[DFT (r2SCAN)] Pr3Au5In (Pmn21, orthorhombic): atomic volume = 23.8 Å^3/atom
[HSEsol] In3Al8BiSb12 (P1, triclinic): atomic volume = 30.9 Å^3/atom
[DFT (r2SCAN)] Ti2GeO6 (P42/mnm, tetragonal): atomic volume = 10.1 Å^3/atom
[DFT (r2SCAN)] Ca5Cr3O12 (Pnma, orthorhombic): atomic volume = 13.8 Å^3/atom